cubic potassium lithium chromium fluoride (K₂LiCrF₆) in Fm3̄m, #225, Ba(K) defect, 1-in-8 replacement; r²SCAN; a-axis length: 7.983 angstrom; average distance from the impurity site to the 12 nearest atoms: 2.780 angstrom; per-atom volume change ΔV/V0: 2.197 %
delta-AuSn in P63/mmc; HSE12s; electronic DOS in a window of about ±0.4 eV centered on the Fermi energy: 0.307 states/eV per atom
trigonal Hf₂Pd₃In intermetallic in P3̄m1, #164; BEEF-vdW; electronic DOS in a window of about ±0.4 eV centered on the Fermi energy: 0.652 states/eV per atom
rhombohedral Ge₅Si₄C(112̄0) in R3m, #160, 7.6 Å thick film; LDA; VBM depth below vacuum: 4.76 eV
orthorhombic scandium copper oxide (Sc₃CuO) in Cmcm, #63, (110) surface plane, 12.5 Å thick film; PBEsol; electronic DOS in a window of about ±0.2 eV centered on the Fermi energy: 0.900 states/eV per atom
Ag4Cu in I4/mmm; r²SCAN+SOC; electronic DOS in a window of about ±0.4 eV centered on the Fermi energy: 0.251 states/eV per atom
CaPdAuGa2, (100) film, about 8 Å thick (on the ordered crystal's own axes), with Ag for the outermost Au; r²SCAN; electronic DOS in a window of about ±0.2 eV centered on the Fermi energy: 0.609 states/eV per atom
monoclinic HfZr₂NbZn₈ intermetallic in Cm, #8, Zn(Zr)⁰ defect (next to 1 Hf, 12 Zn and 3 Zr), 36-atom cell, chemical potentials of the pure elements; PET-OMat-S (machine-learned potential); ΔEf: 0.70 eV
YAgSe2 in P-421m, (100) surface, 13.2 Å film; PBEsol; CBM depth below vacuum: 4.61 eV
ZrSnSe4 in Pmn21; TM; theoretical bandgap energy: 0.00 eV
rhombohedral HgZn₃S₃Se(112̄0) in R3m, #160, 3.9 Å thick film; r²SCAN; theoretical bandgap energy: 2.50 eV
monoclinic lithium thallium chloride (LiTlCl₄) in C2/m, #12, 2D form, 2-layer; TASK; CBM depth below vacuum: 5.40 eV
hexagonal Ga₂AlN₂P in P6₃mc, #186; HSE06; formation energy per atom: -0.55 eV per atom
monoclinic Si₄SOSe₆ in Cm, #8; BEEF-vdW; conduction-band effective mass: 1.02 mₑ
cubic ZrCd₃ intermetallic in Pm3̄m, #221; optB86b-vdW; electronic DOS in a window of about ±0.2 eV centered on the Fermi energy: 0.826 states/eV per atom; Fermi-surface average of vF: 3.835 10⁵ m/s
cubic magnesium hafnium tin oxide (Mg₄HfSnO₈) in F4̄3m, #216, Bi(Sn) defect, 1-in-4 replacement; r²SCAN+D3(BJ); net magnetic moment of the simulation cell (spin only): 1 Bohr magnetons; largest on-site spin moment: 0.187 Bohr magnetons